First-principles data

Calculations on the (11-20) surface of wurtzite AlN (9.3 Å film) with MEAM (force field) yield a surface energy of 1.78 J/m2. With DFT (PBEsol), we obtain for a neutral Y vacancy in monoclinic VGaY2O7 [Cm, No. 8] (33-atom cell) a net spin moment of the cell of 3 μB and a largest spin moment on one atom of 0.530 μB. Calculations on a Se substitutional on S in hexagonal Hf2S [P63/mmc, No. 194] (1 in 8) with MS2 (remark: doubtful: it includes the strain energy of another functional's geometry) yield a substitution energy of 0.79 eV. Calculations on orthorhombic GaInSb2 [Pmn21, No. 31] with DFT (PBE) (remark: doubtful: it includes the strain energy of another functional's geometry) yield a formation energy of -0.11 eV/atom. Calculations on a (100) film of GaLaO3 (about 8 Å thick, with S for the outermost O) with DFT (PBEsol) yield a calculated band gap of 1.75 eV. With DFT (PBE), we obtain for the (100) surface of tetragonal LiBGeO4 [I-4, No. 82] (9.0 Å film) an electron affinity of 3.86 eV. Calculations on a neutral Mo interstitial in MoWS4 [P-6m2] (under -1% of biaxial strain in the (0001) plane, 24-atom cell) with PBE0 yield a calculated gap between filled and empty levels of 0.000 eV. Calculations on rhombohedral ZnSiSb2 [R3m, No. 160] with PET-OMAD-S (machine-learned potential) yield a formation energy of 0.11 eV/atom.